DFT results

monoclinic HfO2 (space group P21/c), Al on Hf's site next to Nb on Hf's site, charge -1, spin 1/2, about C1 symmetry, nucleus: Nb with 7 O at 2.02 to 2.25 Å, part of the defect and with the most spin
functional: PBEsol on HSE06 geometries
remark: transition-metal guests' couplings missed their lab check; the orbital term is left out, and may be large
anisotropic hyperfine constant b of ⁹³Nb (A∥ = a + 2b): 94.3 MHz

α-cristobalite SiO2(101) slab bearing 4.9 single silanols (≡Si-OH) per square nanometer of surface, band of the O-H stretch of OH bonded to Si (one mode per cell) at the reacting site before the step Si-O-H* + HfCl4 → Si-O-HfCl3* + HCl (earlier: SiCl4 binds at O-H and loses Cl as HCl, then H2O replaces the grafted group's Cl with OH, releasing HCl (three times)), 1.6 nm² per periodic cell
functional: rev-vdW-DF2
remark: such values missed their lab check in r2SCAN+rVV10
harmonic frequency ω: 3737 cm⁻¹